DFT results

When the Br–La pair (neutral atoms, isolated) (lowest electronic state found, relative to the separated-atom limit) is calculated with scalar-relativistic r2SCAN (remark: not checked against measurements), the pair interaction energy at an interatomic distance of 0.7 Å is 944.4 eV, the pair interaction energy at an interatomic distance of 0.8 Å is 568.9 eV, the pair interaction energy at an interatomic distance of 0.9 Å is 360.0 eV and the pair interaction energy at an interatomic distance of 1 Å is 238.6 eV.